Calculated properties

clean β-Ga₂O₃(010) surface, surface Ga atom (bonded to 3 O, and to S of the adsorbate; level with the adsorbate-free surface's top heavy atom; one of 2 alike) beside reacted EtSH (split into C2H5S (on Ga) and H (on O)), coverage 0.73 per nm² by r²SCAN+rVV10 (remark: the surface is metastable, as it has a lower form; other products may be lower) → smallest bond length d(Ga–O) 1.77 angstrom, longest Ga–O bond 1.89 angstrom, substrate–adsorbate bond distance d(Ga–S) 2.38 angstrom
clean amorphous InGaZnO₄ surface, surface Ga atom (bonded to 4 O, and to N of the adsorbate; 2.0 Å below the adsorbate-free surface's top heavy atom) beside intact adsorbed Zr(NMe2)4, coverage 0.86 per nm² by r²SCAN+rVV10 (remark: one small patch, and a learned potential made the glass; partly dissociated, with a bond stretched by over 18%) → smallest bond length d(Ga–O) 1.84 angstrom, longest Ga–O bond 2.03 angstrom, substrate–adsorbate bond distance d(Ga–N) 2.04 angstrom